{"compound": "Ti(OiPr)4 adsorbed on bare α-Al2O3(0001)", "system": "coverage 0.73 per nm², intact", "method": "r2SCAN+rVV10", "min. d(Ti–O), adsorbate Ti to surface O [Å]": 2.16, "min. d(O–Al), adsorbate O to surface Al [Å]": 1.79, "largest change in Ti–O bond distance upon adsorption [Å]": 0.296, "largest change in C–O bond distance upon adsorption [Å]": 0.055, "largest change in C–H bond distance upon adsorption [Å]": -0.010}
{"compound": "TiI4 adsorbed on the α-cristobalite SiO2 (101) surface (4.9 single silanols nm⁻²)", "system": "coverage 0.61 per nm², intact", "method": "r2SCAN+rVV10", "min. d(Ti–O), adsorbate Ti to surface O [Å]": 2.26, "shortest donor-H-to-acceptor distance in O-H···I hydrogen bonds from the surface [Å]": 2.77, "largest change in I–Ti bond distance upon adsorption [Å]": 0.103}